Simulation summary

## an isolated pair of neutral Nb and Xe atoms, lowest electronic state found, spin-unrestricted
scalar-relativistic ωB97M-V results
remark: unlike r2SCAN's
number of excess majority-spin electrons at a distance of 0.6 Å: 1
number of excess majority-spin electrons at a distance of 1.2 Å: 3
number of excess majority-spin electrons at a distance of 1.3 Å: 1
number of excess majority-spin electrons at a distance of 1.4 Å: 1
number of excess majority-spin electrons at a distance of 1.5 Å: 3
number of excess majority-spin electrons at a distance of 1.6 Å: 3

## two-atom system of uncharged Cu and Ga in free space, lowest electronic state found, spin-unrestricted
scalar-relativistic r2SCAN results
remark: spin-contaminated, so the true ground state's may differ
number of excess majority-spin electrons at a distance of 1 Å: 2

## two-atom system of uncharged Fe and Se in free space, lowest electronic state found, spin-unrestricted
scalar-relativistic LDA results
remark: unlike r2SCAN's
number of excess majority-spin electrons at a distance of 0.4 Å: 0.00
number of excess majority-spin electrons at a distance of 1.2 Å: 0.00
number of excess majority-spin electrons at a distance of 1.3 Å: 0.00
number of excess majority-spin electrons at a distance of 1.4 Å: 2
number of excess majority-spin electrons at a distance of 1.5 Å: 2

## two-atom system of uncharged Ba and Hf in free space, lowest electronic state found, spin-unrestricted
scalar-relativistic MP2 results
remark: unlike r2SCAN's
number of excess majority-spin electrons at a distance of 0.7 Å: 2
number of excess majority-spin electrons at a distance of 1.3 Å: 0.00
number of excess majority-spin electrons at a distance of 2 Å: 0.00
number of excess majority-spin electrons at a distance of 2.2 Å: 2
number of excess majority-spin electrons at a distance of 2.4 Å: 2